r²SCAN+rVV10 gives the (001) face of KLi2(OH)3 [P21/m, no. 11] a surface formation energy of 0.31 J m⁻².
r2SCAN meta-GGA gives the (310) face of Cu2ZnSe2S [Cmc21, no. 36] a surface formation energy of 0.41 J m⁻².
r2SCAN meta-GGA gives the (100) surface of Zr2Co2In [P4/mbm] a surface formation energy of 1.94 J m⁻².
r2SCAN meta-GGA gives the (102) face of LaCu [Pnma, no. 62] (remark: perhaps lowered by a distortion) a surface formation energy of 0.95 J m⁻².
r2SCAN meta-GGA predicts that the (110) face of Y3Ga5O12 garnet has a surface formation energy of 2.07 J m⁻².
r2SCAN meta-GGA predicts that the (21-30) surface of covellite CuS [P63/mmc] has a surface formation energy of 0.52 J m⁻².
r²SCAN+U predicts that the (100) surface of CaTi3O7 [Pnma] has a surface formation energy of 0.55 J m⁻².
r2SCAN meta-GGA predicts that the (10-10) face of Zr5AgSn3 [P63/mcm, no. 193] has a surface formation energy of 1.37 J m⁻².
r2SCAN meta-GGA predicts that the (211) surface of K2GeSe3 [P-1] has a surface formation energy of 0.15 J m⁻².
r2SCAN meta-GGA gives the (11-20) surface of D019 Fe3Ge [P63/mmc] a surface formation energy of 1.81 J m⁻².
r²SCAN+rVV10 predicts that the (103) surface of chalcopyrite ZnSnAs2 [I-42d] has a surface formation energy of 0.89 J m⁻².
r2SCAN meta-GGA predicts that the (112) face of alpha-TeO2 has a surface formation energy of 0.53 J m⁻².
r2SCAN meta-GGA gives the (10-17) surface of YBi(BO3)2 [R-3] a surface formation energy of 0.60 J m⁻².
r2SCAN meta-GGA gives the (221) face of TaTc [Pm-3m, no. 221] a surface formation energy of 3.52 J m⁻².
r²SCAN+rVV10 predicts that the (112) face of CuSbAs2 [I-42d, no. 122] has a surface formation energy of 0.56 J m⁻².
r2SCAN meta-GGA gives the (100) face of Fe9Co7 [Pm-3m, no. 221] a surface formation energy of 3.02 J m⁻².
r2SCAN meta-GGA gives the (013) face of Nb6Sn5 [Immm, no. 71] a surface formation energy of 1.48 J m⁻².
r2SCAN meta-GGA predicts that the (110) face of Na4MgSi2Se6 [C2, no. 5] has a surface formation energy of 0.37 J m⁻².
r2SCAN meta-GGA predicts that the (101) face of Sr3Bi2O6 [I4/mmm, no. 139] (remark: perhaps lowered by a distortion) has a surface formation energy of 0.03 J m⁻².
r2SCAN meta-GGA gives the (103) face of BaPd5Si2 [Immm, no. 71] a surface formation energy of 0.96 J m⁻².